DFT results

At the DFT (PBEsol) level, ordered Cs0.75Rb0.25F2 (Immm) shows a polycrystalline transverse sound velocity of 1.768 km/s and a ΘD (elastic) of 215.4 K.
According to revTPSS, MgPo (F-43m) has a cell volume per atom of 37 Å³ per atom.